{"compound": "GdPt3Ge", "space_group": "P4mm, tetragonal", "method": "DFT-PBEsol", "remark": "without LO-TO splitting", "ω_max(Γ) [cm⁻¹]": 301}
{"compound": "TiSn2TaO6", "space_group": "Fm-3m, cubic", "method": "SevenNet-0 (machine-learned potential)", "remark": "without LO-TO splitting", "ω_max(Γ) [cm⁻¹]": 814}
{"compound": "MgZr3Ir2NiZn2", "space_group": "Amm2", "method": "SevenNet-0 (machine-learned potential)", "remark": "doubtful: it relaxed to a cell whose proportions differ from the given one's by over 8%; without LO-TO splitting", "ω_max(Γ) [cm⁻¹]": 271}
{"compound": "Ga3AlPSb3", "space_group": "Pmm2, orthorhombic", "method": "PET-MAD-S 1.6 (machine-learned potential)", "remark": "without LO-TO splitting", "ω_max(Γ) [cm⁻¹]": 372}
{"compound": "Na2ZnSnTe4", "space_group": "I-4", "method": "PET-OMat-S (machine-learned potential)", "remark": "without LO-TO splitting", "ω_max(Γ) [cm⁻¹]": 176}
{"compound": "BaScRhO6", "space_group": "P312, trigonal", "method": "MACE-MPA-0 (machine-learned potential)", "remark": "without LO-TO splitting", "ω_max(Γ) [cm⁻¹]": 597}
{"compound": "CsVCl6", "space_group": "C2/m, monoclinic", "method": "HISS", "remark": "without LO-TO splitting", "ω_max(Γ) [cm⁻¹]": 371}
{"compound": "Ba2Ag2ZnO2Te2", "space_group": "I4/mmm, tetragonal", "method": "DFT-PBEsol", "remark": "without LO-TO splitting", "ω_max(Γ) [cm⁻¹]": 331}